diamond cubic Si (Fd-3m), Au on Si's site next to Sb on Si's site, charge -1, spin 1/2, about Cs symmetry, nucleus: Si with 3 Si at 2.32 to 2.33 Å and 1 Au at 2.35 Å, 2.35 Å from the atom with the most spin by r2SCAN on HSE06 geometries (remark: rough, as it's sensitive to the k-mesh; the isotropic part lacks core polarization) -> isotropic ²⁹Si hyperfine coupling a 20.6 MHz, axial ²⁹Si hyperfine coupling b (A∥ = a + 2b) 0.71 MHz
clean InP(111)A-2×2, neutral Zn atom on In's site, 1.80 nm² cell by r2SCAN+rVV10 (remark: this method missed its lab check; a carrier lies partly on the slab's underside) -> segregation energy from the fifth atomic layer to the top atomic layer (negative if favourable) -0.13 eV, segregation energy from the fifth atomic layer to the third atomic layer (negative if favourable) -0.04 eV
clean (101) facet of anatase-phase TiO2, ordered monolayer of the phosphonic acid C11H26NO3P (R-PO(OH)2 → RPO3H* + H*, R = 11-aminoundecyl, H* on a surface anion), molecular coverage 3.45 nm⁻², 2 per periodic cell by optB88-vdW on rev-vdW-DF2 geometries (remark: this kind of calculation missed its lab check; such changes were mostly too negative) -> change in work function on coating (the step in the vacuum level, with no band bending) -1.25 eV
N2O adsorbed on bare GaAs(110), coverage 0.74 per nm², intact by RPBE-D3//r2SCAN+rVV10 (remark: the same calculation in r2SCAN+rVV10 missed its lab check; at best metastable, as a reacted form is lower in r2SCAN+rVV10) -> adsorption energy (negative if bound) -0.17 eV
bilayer of BiTeCl (Te-Bi-Cl from the bottom) midway between AbC AcB and AbC BaC stacking, bottom-up stacking notation, uppercase anions by optB86b-vdW (remark: not checked against measurements) -> electrostatic potential step (vacuum above minus below) -1966.4 mV
Ge(110) bearing one H per top Ge atom, following adsorption of 2.2 HCl per nm², reaction HCl(g) → HCl(surface, split or whole), 1.36 nm^2 surface supercell by HSE06//r2SCAN+rVV10 (remark: r2SCAN+rVV10 missed its lab check on metals; a rebuilt layer, which a real surface needn't reach) -> mean reaction energy (from zero up to this coverage) -0.14 eV, mean reaction energy (from 1.5 per nm² up to this coverage) -0.28 eV
Ta diffusion along the Σ13 (31-40)[0001] symmetric tilt grain boundary in hcp Ru by RPBE (remark: the same calculation in r2SCAN missed its lab check; may depend on the cell's width) -> migration barrier of the Ta interstitial or interstitialcy (along [0001]) 1.46 eV, migration barrier of the Ta interstitial or interstitialcy (along [5-720]) 1.88 eV
amorphous Ga-Zn oxide (Ga:Zn = 1:2), Ga atom (bonded to 4 O; 3.43 Å from the defect) at an O vacancy (charge 0; the missing O was bonded to 4 Zn; nearest metals Zn at 1.7 Å, Zn at 1.8 Å, Zn at 2.0 Å, Zn at 3.1 Å and Zn at 3.3 Å) by r2SCAN meta-GGA (remark: not checked against measurements; a learned potential made the glass; with the core hole its sign may differ) -> initial-state Ga 1s binding-energy shift (relative to its element's mean in the defect-free film) 0.24 eV, initial-state Ga 1s binding-energy shift (relative to the same atom without the defect) -0.18 eV